amorphous In33Ga26Sn22Zn19 oxide
functional: r²SCAN with HSE06's shift
remark: a learned potential made the glass
RI at 633 nm: 2.056

amorphous Ta52Ba19Ga17Ge12 oxide
functional: r²SCAN+rVV10
remark: a learned potential made the glass
density (d): 6.525 g/cc
Young's modulus: 73.9 GPa
average coordination number of the cations: 5.84
mean bond length: 2.181 Å
formation energy relative to the pure elements: -2.81 eV/atom

70.1ZrO₂-14.9Al₂O₃-14.9Sc₂O₃ glass (mol%)
functional: r²SCAN+rVV10
remark: a learned potential made the glass
density (d): 4.777 g/cc
Young's modulus: 146 GPa
average coordination number of the cations: 6.04
mean bond length: 2.074 Å
formation energy relative to the pure elements: -3.60 eV/atom

amorphous Bi57Nb25Ga18 oxide
functional: r²SCAN with HSE06's shift
remark: a learned potential made the glass
theoretical Tauc gap: 3.59 eV
RI at 633 nm: 2.286

38.9In₂O₃-36.1SnO₂-25SiO₂ glass (mol%)
functional: r2SCAN meta-GGA
remark: a learned potential made the glass
total dielectric constant (electronic + ionic): 13.2

amorphous Si24Ge17Se59
functional: r²SCAN with HSE06's shift
remark: a learned potential made the glass
RI at 1550 nm: 2.500

Hf₀.₅₅Y₀.₄₅O₁.₀₄₁N₀.₄₉ glass
functional: r²SCAN with HSE06's shift
remark: a learned potential made the glass
theoretical Tauc gap: 3.70 eV
RI at 633 nm: 2.245

42.6In₂O₃-33.8SiO₂-19.1SnO₂-4.4Ga₂O₃ glass (mol%)
functional: r²SCAN+rVV10
remark: a learned potential made the glass
density (d): 5.743 g/cc
Young's modulus: 99.3 GPa
average coordination number of the cations: 5.28
mean bond length: 2.043 Å
formation energy relative to the pure elements: -2.08 eV/atom

32.5La₂O₃-31.8ZrO₂-27.8SrO-7.9HfO₂ glass (mol%)
functional: r2SCAN meta-GGA
remark: a learned potential made the glass
total dielectric constant (electronic + ionic): 21.5

Sb₂₆Ge₁₈S₅₆ glass
functional: r²SCAN+rVV10
remark: a learned potential made the glass
density (d): 3.750 g/cc
Young's modulus: 21.2 GPa
⟨CN⟩: 2.64
mean bond length: 2.413 Å
formation energy relative to the pure elements: -0.206 eV/atom

amorphous In57Zn22Sn13Ga8 oxide
functional: r2SCAN meta-GGA
remark: a learned potential made the glass
total dielectric constant (electronic + ionic): 15.0

77Al₂O₃-23MgO glass (mol%)
functional: r2SCAN meta-GGA
remark: a learned potential made the glass
total dielectric constant (electronic + ionic): 8.12

44.2Y₂O₃-22.5Ta₂O₅-23.3HfO₂-10SrO glass (mol%)
functional: r²SCAN with HSE06's shift
remark: a learned potential made the glass
theoretical Tauc gap: 5.10 eV
RI at 633 nm: 2.030

63.9SnO₂·31.4ZnO·4.7In₂O₃ glass
functional: r2SCAN meta-GGA
remark: a learned potential made the glass
total dielectric constant (electronic + ionic): 14.2

amorphous Al53Mg47 oxynitride with 7% N
functional: r2SCAN meta-GGA
remark: a learned potential made the glass
total dielectric constant (electronic + ionic): 8.92

Ge₂₆Se₅₇S₁₇ glass
functional: r²SCAN with HSE06's shift
remark: a learned potential made the glass; this method failed a lab check: Tauc gap, between like materials
theoretical Tauc gap: 1.77 eV

Si₀.₆₆Ca₀.₂₁Y₀.₁₃O₁.₀₇N₀.₄₃₇ glass
functional: r²SCAN with HSE06's shift
remark: a learned potential made the glass
theoretical Tauc gap: 4.92 eV
RI at 633 nm: 1.774

amorphous In39Ga29Zn19Sn13 oxide
functional: r²SCAN with HSE06's shift
remark: a learned potential made the glass
RI at 633 nm: 2.064

59TiO₂·22ZrO₂·19HfO₂ glass
functional: r²SCAN with HSE06's shift
remark: a learned potential made the glass
theoretical Tauc gap: 4.20 eV
RI at 633 nm: 2.308

Sb₃₆Ge₃₀Te₃₄ glass
functional: r²SCAN+rVV10
remark: a learned potential made the glass
density (d): 5.745 g/cc
Young's modulus: 29.4 GPa
⟨CN⟩: 3.09
mean bond length: 2.749 Å
formation energy relative to the pure elements: 0.0871 eV/atom

amorphous In65W18Ge11Si6 oxide
functional: r²SCAN with HSE06's shift
remark: a learned potential made the glass
theoretical Tauc gap: 3.36 eV
RI at 633 nm: 1.993

amorphous Ge29.5As20Se50.5
functional: r²SCAN+D3
remark: a learned potential made the glass
energy of formation (E_form): -0.0988 eV/atom

25.8Ta₂O₅-34HfO₂-30.2ZrO₂-10.1GeO₂ glass (mol%)
functional: r²SCAN+rVV10
remark: a learned potential made the glass
density (d): 7.292 g/cc
Young's modulus: 113 GPa
average coordination number of the cations: 6.01
mean bond length: 2.042 Å
formation energy relative to the pure elements: -3.24 eV/atom

amorphous Pb48Te52 oxide
functional: r2SCAN meta-GGA
remark: a learned potential made the glass
total dielectric constant (electronic + ionic): 19.8

70.1HfO₂-29.9Sc₂O₃ glass (mol%)
functional: r2SCAN meta-GGA
remark: a learned potential made the glass
total dielectric constant (electronic + ionic): 19.7

74.2GeO₂-22.7TiO₂-3.1Nb₂O₅ glass (mol%)
functional: r²SCAN with HSE06's shift
remark: a learned potential made the glass
theoretical Tauc gap: 4.55 eV
RI at 633 nm: 1.802

amorphous Si10Al7Te83 oxide
functional: r²SCAN+rVV10
remark: a learned potential made the glass
density (d): 5.201 g/cc
Young's modulus: 49.3 GPa
average coordination number of the cations: 4.11
mean bond length: 1.919 Å
formation energy relative to the pure elements: -1.39 eV/atom

73.9ZrO₂-17.4SiO₂-5.4Ta₂O₅-3.3Y₂O₃ glass (mol%)
functional: r²SCAN with HSE06's shift
remark: a learned potential made the glass
theoretical Tauc gap: 5.07 eV
RI at 633 nm: 2.071

Sb₄₄P₅Se₂₇Te₂₄ glass
functional: r²SCAN+rVV10
remark: a learned potential made the glass
density (d): 5.500 g/cc
Young's modulus: 21.5 GPa
⟨CN⟩: 2.71
mean bond length: 2.754 Å
formation energy relative to the pure elements: -0.0528 eV/atom

56.2ZrO₂-35.7TiO₂-8.1La₂O₃ glass (mol%)
functional: r²SCAN+rVV10
remark: a learned potential made the glass
density (d): 5.241 g/cc
Young's modulus: 124 GPa
average coordination number of the cations: 6.45
mean bond length: 2.151 Å
formation energy relative to the pure elements: -3.59 eV/atom

70HfO₂-18BaO-12TiO₂ glass (mol%)
functional: r²SCAN+rVV10
remark: a learned potential made the glass
density (d): 7.839 g/cc
Young's modulus: 103 GPa
average coordination number of the cations: 6.44
mean bond length: 2.249 Å
formation energy relative to the pure elements: -3.63 eV/atom

34.6In₂O₃-46.2SnO₂-11.5Ga₂O₃-7.7Al₂O₃ glass (mol%)
functional: r²SCAN with HSE06's shift
remark: a learned potential made the glass
RI at 633 nm: 2.041